Task: estimate the DFT-PBE result for TiSiC2 (R3m, rhombohedral) (remark: without LO-TO splitting).
Answer: highest-frequency Γ mode without LO–TO splitting 739 cm^-1

Task: estimate the PET-OMAD-S (machine-learned potential) result for YGa2AlN4 (I-4m2).
Answer: min. optical phonon freq. at Γ (imag. as negative) -239.6 cm^-1

Q: What does DFT-r2SCAN give for Ni2SnBi (P-6m2, hexagonal) (P = 8 GPa)?
A: The theoretical bandgap energy is 0.00 eV.

Task: estimate the GLLB-SC result for ordered Ga0.5Al0.5N (P3m1, trigonal) (biaxially strained by -0.5% in the (0001) plane).
Answer: theoretical direct gap E_g,dir 4.611 eV

Q: What does r2SCAN+rVV10 give for GeBiGa3Te7 (P3m1, trigonal) ((0001) plane strained biaxially by +1.5%, remaining dimensions unchanged)?
A: The ΔE vs. the undeformed cell is 4.080 meV atom⁻¹ and the mean biaxial stress (tension positive) is 1.445 GPa.

Task: estimate the PBE0 result for ordered AlSb0.25As0.75 (P-43m, cubic) (biaxially strained by +1.5% in the (001) plane).
Answer: theoretical bandgap energy 2.00 eV

Q: What does DFT-PBE give for Hg2SSe (P3m1) (-3% biaxial strain in the (0001) plane)?
A: The V/N is 27.9 Å³/atom.

Task: estimate the PET-MAD-S 1.6 (machine-learned potential) result for cassiterite (tin dioxide) (biaxially strained by -1.6% in the (001) plane).
Answer: ΔE vs. the undeformed cell 6.360 meV atom⁻¹ and mean biaxial stress (tension positive) -5.393 GPa